DFT results

monoclinic Zr3C2O (C2/m, no. 12), (001) slab, terminated by a half-occupied layer of CO2, with 3 Zr beneath / DFT (r2SCAN) / isotropic part of the surface stress tensor (positive for tension): -0.6 N/m
Ta5S8 (C2/m), (001) surface, ending in TaS over S / r2SCAN+rVV10 / isotropic part of the surface stress tensor (positive for tension): 0.8 N/m
SrCa6Ag2 (C2/m), (001) surface, ending in half a plane of Sr over Ca / DFT (r2SCAN) / isotropic part of the surface stress tensor (positive for tension): 0.3 N/m
tetragonal Co3Pt5 (P4/mmm, no. 123), (100) slab, terminated by a half-occupied layer of Co2Pt2, with CoPt3 beneath / DFT (r2SCAN) / isotropic part of the surface stress tensor (positive for tension): 3.2 N/m
Y2Ti3Si4 (P21/c), (010) surface, ending in YTi over Si / DFT (r2SCAN) / isotropic part of the surface stress tensor (positive for tension): 1.0 N/m
hexagonal Ba10Al3Ge7 (P63/mcm, no. 193), (10-11) slab, AlGe-terminated, with Ba beneath / DFT (r2SCAN) / isotropic part of the surface stress tensor (positive for tension): 0.1 N/m
orthorhombic Zn2SnGeN4 (Pmn21, no. 31), (110) slab, GeN-terminated, with ZnN beneath / DFT (r2SCAN) / isotropic part of the surface stress tensor (positive for tension): -0.9 N/m
rhombohedral RbLuS2 (R-3m, no. 166), (10-14) slab, S-terminated, with RbLu beneath / r2SCAN+rVV10 / isotropic part of the surface stress tensor (positive for tension): 0.6 N/m
tetragonal Mn2Ni4GaAl (P4/mmm, no. 123), (001) slab, terminated by a half-occupied layer of MnGa, with 2 Ni beneath / DFT (r2SCAN) / isotropic part of the surface stress tensor (positive for tension): 2.2 N/m
orthorhombic SrAuIn (Pnma, no. 62), (100) slab, Sr-terminated, with In beneath / DFT (r2SCAN) / isotropic part of the surface stress tensor (positive for tension): 0.6 N/m
V3B2 (P4/mbm), (100) surface, ending in V over B / DFT (r2SCAN) / isotropic part of the surface stress tensor (positive for tension): 1.9 N/m
Sn2Te5 (C2/m), (100) surface, ending in SnTe over Te / r2SCAN+rVV10 / isotropic part of the surface stress tensor (positive for tension): -0.1 N/m
kesterite-type Ag2ZnGeS4, (110) slab, terminated by a half-occupied layer of AgZn, with S beneath / DFT (r2SCAN) / isotropic part of the surface stress tensor (positive for tension): 0.0 N/m
galena (PbS), (111) slab, terminated by a half-occupied layer of Pb, with S beneath / r2SCAN+rVV10 / isotropic part of the surface stress tensor (positive for tension): 0.2 N/m
Ba3Zr2TiO9 (P-3m1), (10-12) surface, ending in half a plane of O over Ba3Zr2TiO3 / DFT (r2SCAN) / isotropic part of the surface stress tensor (positive for tension): 0.0 N/m
monoclinic Ca2MnNbO6 (P21/c, no. 14), (10-1) slab, terminated by 2 O, with O beneath / DFT (r2SCAN) / isotropic part of the surface stress tensor (positive for tension): 1.8 N/m